1. V5B2C (I4/mcm), neutral B vacancy, 32-atom cell, from the pure elements: DFT-PBEsol defect formation energy 3.32 eV
2. ordered MgGe$_{0.5}$Si$_{0.5}$O$_3$(010) (P2$_1$/c), 7.6 Å thin film: DFT-HSE06 E$_{surf}$ 1.44 J/m2
3. HfMoO$_4$ (I4$_1$/amd): r²SCAN+rVV10 largest single-site spin moment (m$_{max}$) 1.438 Bohr magnetons
4. Ti$_5$Te$_4$(110) (I4/m), 21.4 Å thin film: DFT-PBEsol E$_{surf}$ 0.52 J/m2